Computed values

cubic yttrium oxide, yttrium-site zinc, charge -2, spin 1/2, on the Y site with 6 O at a mean 2.28 Å, about C1 symmetry, nucleus: Y with 6 O at 2.25 to 2.35 Å, 3.17 Å from the atom with the most spin | HSE06 hybrid DFT (remark: this charge is never the stable one; the isotropic part lacks core polarization) | ⁸⁹Y Fermi contact coupling a_iso -21.0 MHz | Y-89 axial HFCC b (A∥ = a_iso + 2b) -2.28 MHz